| Formula | Symmetry | Case | Theory | Remark | Result |
|---|---|---|---|---|---|
| ZrO<sub>2</sub> (zirconia) | Pca2<sub>1</sub>, orthorhombic | Rh substituting for Zr (Rh<sub>Zr</sub>) | G0W0@r2SCAN + r2SCAN relaxation energies | less sure for a partly filled d or f shell; an unsure finite-size correction; the host's gap may be too narrow; not converged with the cell's size; not checked against measurements | (-3/-5) thermodynamic transition level above the valence band edge 4.85 eV |
| cubic diamond (carbon) | - | Y on a lattice site (Y<sub>C</sub>), net spin 1 μB at charge +2 and 0 μB at charge +1 | DFT (r2SCAN) | may be a broken-symmetry spin state; the spin is unsure; one charge would lose its carrier to a band; this method missed its lab check | (+2/+1) thermodynamic transition level above the valence band edge -0.21 eV; (+2/+1) thermodynamic transition level below the conduction band edge 4.56 eV |
| 4H-silicon carbide | - | antisite C on the Si sublattice next to vanadium substituting for Si, in its lowest form at each charge | DD-r2SCAN | not checked against measurements | (0/-1) thermodynamic transition level above the valence band edge 2.14 eV; ∂(ε(0/-1) − E<sub>VBM</sub>)/∂P 16 meV/GPa; pressure coefficient of E<sub>C</sub> − ε(0/-1) -13 meV/GPa |
| bixbyite yttrium oxide | - | Al substituting for Y (Al<sub>Y</sub>), on the Y site with 6 O neighbours at a mean 2.28 Å, net spin 1 μB at charge +1 and 0 μB at charge 0 | HISS | this method missed its lab check | (+1/0) thermodynamic transition level above the valence band edge 1.41 eV; (+1/0) thermodynamic transition level below the conduction band edge 5.01 eV |
| ZnInGaO<sub>4</sub> (indium gallium zinc oxide) | R3m, rhombohedral | Cd substituting for Ga (Cd<sub>Ga</sub>) | DD-RSH-CAM | the carriers may be the host's own; a charge may not be stable; the host's gap may be too wide; this method missed its lab check | (+1/0) thermodynamic transition level above the valence band edge 1.63 eV; (+1/0) thermodynamic transition level below the conduction band edge 2.86 eV |
| corundum (alumina) | - | Ca substituting for Al next to N substituting for O (Ca<sub>Al</sub>–N<sub>O</sub>), in its lowest form at each charge | DD-r2SCAN | its two charges lie on unlike sites or axes; not checked against measurements | (0/-1) thermodynamic transition level above the valence band edge 3.09 eV; ∂(ε(0/-1) − E<sub>VBM</sub>)/∂P 4 meV/GPa; pressure coefficient of E<sub>C</sub> − ε(0/-1) 46 meV/GPa |
| cubic scandium oxide | Ia-3, cubic | Co interstitial (Co<sub>i</sub>) | r2SCAN with HSE06 band edges | a lower state may be missing; less sure for a partly filled d or f shell; a charge may not be stable; the host's gap may be too narrow | (-1/-2) thermodynamic transition level above the valence band edge 5.44 eV; (-1/-2) thermodynamic transition level below the conduction band edge 0.25 eV; (-2/-3) thermodynamic transition level above the valence band edge 5.62 eV; (-2/-3) thermodynamic transition level below the conduction band edge 0.08 eV |
| monoclinic HfO2 | P21/c | Ca on Hf's site next to Ta on Hf's site, in its lowest form at each charge | DFT (r2SCAN) | the pair may not be bound; one charge would lose its carrier to a band; not checked against measurements | (-2/-3) thermodynamic transition level above the valence band edge 4.79 eV; ∂(ε(-2/-3) − E<sub>VBM</sub>)/∂P 31 meV/GPa; pressure coefficient of E<sub>C</sub> − ε(-2/-3) -25 meV/GPa |
| rhombohedral BaTiO3 | R3m | Ir on Ti's site | hybrid DFT (HSE06) | spin-orbit coupling matters here, and is left out; less sure for a partly filled d or f shell; the host's gap is unsure | (+3/+2) thermodynamic transition level above the valence band edge 0.56 eV; (+3/+2) thermodynamic transition level below the conduction band edge 3.60 eV; (+2/+1) thermodynamic transition level above the valence band edge 1.59 eV; (+2/+1) thermodynamic transition level below the conduction band edge 2.57 eV |
| rhombohedral indium monoselenide | - | Pd interstitial (Pd<sub>i</sub>) | hybrid DFT (HSE06) | a lower state may be missing; less sure for a partly filled d or f shell; this method missed its lab check | (+1/0) thermodynamic transition level above the valence band edge 0.12 eV; (+1/0) thermodynamic transition level below the conduction band edge 1.03 eV |
| ordered Hf<sub>0.5</sub>Zr<sub>0.5</sub>O<sub>2</sub> | P-1, triclinic | Re substituting for Hf (Re<sub>Hf</sub>), an ordered alloy | r2SCAN with HSE06 band edges | spin-orbit coupling matters here, and is left out; less sure for a partly filled d or f shell; the host's gap may be too narrow | (0/-1) thermodynamic transition level above the valence band edge 4.46 eV; (0/-1) thermodynamic transition level below the conduction band edge 0.92 eV; (-1/-3) thermodynamic transition level above the valence band edge 4.81 eV; (-1/-3) thermodynamic transition level below the conduction band edge 0.57 eV |
| added Sb atom in a-La<sub>2</sub>O<sub>3</sub> | - | mean over cells' lowest sites | HSE06 on r2SCAN geometries | not checked against measurements; a learned potential made the glass; this method may prefer other sites | (+3/+1) thermodynamic transition level above the valence band edge 2.96 eV; (+1/-1) thermodynamic transition level above the valence band edge 2.99 eV |